Calculated properties

BN (F-43m), C on N's site next to a vacancy of B, charge -1, spin 1/2, about Cs symmetry, nucleus: B with 4 N at 1.52 to 1.59 Å, 1.52 Å from the atom with the most spin, mean of 2 alike, the lower in isotropic coupling's size of 2 such by r2SCAN on HSE06 geometries (remark: in a test radical the isotropic part was over 25% off the all-electron value) -> ¹¹B Fermi contact term A_iso -13.2 MHz, b(¹¹B) (A∥ = a + 2b) 2.37 MHz